solid Cr(C2HF2N)(CO)5 (C2HF2N has SMILES [C-]#[N+]C(F)F), molecular crystal, space group P-1, 2 formula units per primitive cell / rev-vdW-DF2 (remark: this method missed its lab check on differences between like compounds; melting and decomposition are ignored; this method overstates metal-organics' vapor pressures, on average over tenfold; a very soft mode may overstate the entropy and pressure; this functional's sublimation energies depend on the pseudopotentials) / log10 of the vapor pressure in Pa (-75 °C): -2.8 / log10 of the vapor pressure in Pa (-25 °C): 1.6 / log10 of the vapor pressure in Pa (25 °C): 4.6 / sublimation temperature at a vapor pressure of 1 Torr: 255 K